monoclinic hafnium(IV) oxide (P21/c), Al-S pair (Al_Hf–S_O), most stable configuration of each charge state
functional: DFT (r2SCAN)
remark: not checked against measurements
lowest principal value of the elastic dipole (positive if it expands the crystal) (charge +3, Fermi level at the valence band top): -5.5 eV
middle principal value of the elastic dipole (positive if it expands the crystal) (charge +3, Fermi level at the valence band top): 9.9 eV
highest principal value of the elastic dipole (positive if it expands the crystal) (charge +3, Fermi level at the valence band top): 12.3 eV

alpha-Al₂O₃ (R3̄c, rhombohedral), Bi-on-Al substitution, charge +1, spin 1/2, about C3 symmetry, nucleus: Bi with 6 O at 2.08 to 2.22 Å, part of the defect and with the most spin
functional: PBEsol on HSE06 geometries
remark: the isotropic part lacks core polarization
isotropic ²⁰⁹Bi hyperfine coupling a: 26581 MHz
axial ²⁰⁹Bi hyperfine coupling b (A∥ = a + 2b): 23.0 MHz

cubic diamond (carbon), substitutional Mo (Mo_C), q = +2, with off-site relaxation of the molybdenum atom
functional: DFT-PBEsol
remark: from a small supercell, whose images affect the defect strongly
on-site force constant of Mo (softest direction): 34.3 eV/Å²
on-site force constant of Mo (intermediate direction): 65.5 eV/Å²
on-site force constant of Mo (stiffest direction): 65.5 eV/Å²

Si-O scission by HF(aq) + H3O⁺(aq) in SiF3-OZr(OH)3 (Zr silicate cluster), 3 additional explicit water molecules, 1 M preassociated etchant, associative pathway
functional: LC-ωPBE-D3(BJ)/SMD//B3LYP-D4
remark: this method missed its lab check; includes the metal's uptake of water; the metal may hold too few waters; forms with a further bridge, which can be much lower, were left out
Gibbs energy of the third intermediate relative to the separated reactants (adduct, 25 °C): -71.9 kJ/mol
Gibbs energy of the fourth transition state relative to the separated reactants (Si-O breaks and H transfer, 25 °C): -39.6 kJ/mol
Gibbs energy of the product complex relative to the separated reactants (25 °C): -63.7 kJ/mol

the aqueous cleavage of the In-As bond of In(OH)2(H2O)-AsH2 (a cluster model of InAs) by HF, no further explicit waters, etchant at 1 mol/L, an alternative to the lowest path found, a path on which the metal first binds the new group
functional: ωB97M-V/SMD//B3LYP-D4
remark: this method missed its lab check; the metal has fewer neighbors than in many solids, so may react far more easily than its film; the metal may hold too few waters; ωB97M-V's barriers on metals are below measured ones
Gibbs energy barrier at 25 °C (largest rise from the reactants or any minimum reached first): 119.7 kJ/mol

HfZrO4 (Pc), Mn on Hf's site, polar orthorhombic phase, Hf and Zr in alternate (001) planes, charge -1, spin 2, about C1 symmetry, nucleus: Mn with 6 O at 1.93 to 2.44 Å, part of the defect and with the most spin
functional: hybrid DFT (HSE06)
remark: transition-metal guests' couplings missed their lab check; the orbital term is left out, and may be large
isotropic ⁵⁵Mn hyperfine coupling a: -111 MHz
axial ⁵⁵Mn hyperfine coupling b (A∥ = a + 2b): 30.2 MHz

lone Ag adatom on F/Si(111) with every first-layer Si atom bearing one F
functional: transition-state theory on PBEsol with r2SCAN+rVV10's prefactor
remark: the same calculation in r2SCAN+rVV10 missed its lab check on barriers; an idealized termination
rate per path of hopping in the easiest direction (25 °C): 1.3e+08 s⁻¹
rate per path of hopping in the easiest direction (100 °C): 8.4e+08 s⁻¹
rate per path of hopping in the easiest direction (250 °C): 7.2e+09 s⁻¹
rate per path of hopping in the easiest direction (400 °C): 2.4e+10 s⁻¹

diffusion of the pair of substitutional Sn and a vacancy on Al sites along the Σ5 (310)[001] symmetric tilt grain boundary in CsCl-type IrAl
functional: RPBE
remark: not checked against measurements
segregation energy from the same defect in bulk IrAl (negative if bound): -1.58 eV